TASK predicts that ordered RbTe0.75Se0.25 [Pm] (in the unit cell of Cs4Te3Se) has an onset of strong absorption (10 per μm) of 2.327 eV, a reflectance at 589 nm of 14.15 %, a refractive index at 589 nm of 2.205, an extinction coefficient at 589 nm of 0.034, a refractive index at 193 nm of 1.919 and an extinction coefficient at 193 nm of 0.623.
r²SCAN gives Ru3Hf5 [P4/mmm] a volume of 18.0 Å³/atom.
PBEsol predicts that AgSnAs [C2] has a formation energy of 0.09 eV/atom.
MACE-MPA-0 (machine-learned potential) predicts that NiCoSrP2 [F222] (ordered F222 structure) has a bulk modulus of 71 GPa.
PET-MAD-S 1.6 (machine-learned potential) predicts that Ga2CuSbSe2 [I-4m2] has a lowest optical phonon at the zone centre (negative if imaginary) of 60.17 cm⁻¹.
HSE06 gives Pb5MgSe3Te3 [P3m1] (-1.5% biaxial strain in the (11-20) plane) a lattice constant a of 4.362 Å, a lattice constant c of 21.41 Å, a density of 7.796 g/cm³, a mean distance to the nearest neighbour of 3.028 Å, a shortest distance from Pb to its first shell of neighbours of 3.035 Å and a longest distance from Pb to its first shell of neighbours of 3.218 Å.
r2SCAN+rVV10 predicts that InScTe2 [R-3m] has a formation energy of -1.00 eV/atom.
r²SCAN gives Au3PdCsC6N6 [P312] a volume of 21.1 Å³/atom.
r²SCAN predicts that PbCdSe2 [P63mc] (-1.5% uniaxial strain along [11-20]) has a hole mass (harmonic mean over directions) of 1.251 m_e, an energy relative to the unstrained cell of 0.749 meV/atom and a uniaxial stress, positive in tension of -0.488 GPa.
PBEsol+DMFT gives FePtPd3Ir3 [Pmm2] a largest lasting moment of a d shell in the paramagnet of 2.565 μB and a largest instantaneous moment of a d shell of 2.811 μB.
r²SCAN predicts that RhCsS2 [R3m] has an elastic Debye temperature of 304.3 K.
r²SCAN gives C2N4O4Se3 [C2/c] (remark: doubtful: it includes the strain energy of another functional's geometry) a formation energy of 0.37 eV/atom.